Task: estimate the GGA-PBEsol result for the band of the symmetric C-H stretch of CH3 bonded to C (mixed with the symmetric C-H stretch of CH2 bonded to two C; one mode per cell) at the reacting site before the step O-H* + O-Si(nPr)Cl2* → (O)2Si(nPr)Cl* + HCl (earlier: Si(nPr)Cl3 binds at O-H and loses Cl as HCl) on OH-terminated amorphous SiO2 (4.1 OH nm⁻²) (1.5 nm² per periodic cell) (remark: such values missed their lab check in r2SCAN+rVV10; one small patch, and a learned potential made the glass).
Answer: wave number (harmonic) 2949 cm-1